{"compound": "diamond(100)-(2×1), with one H on each dimer atom, after replacing 11.9 H per nm² by Cl", "system": "1.01 nm² cell", "method": "r2SCAN+rVV10", "remark": "from a provisional projection", "average ICOHP of the Cl-C bonds for added Cl coordinated to 1 C [eV]": -8.56, "avg. Cl-C bond order from ICOBI, added Cl on 1 C": 0.99}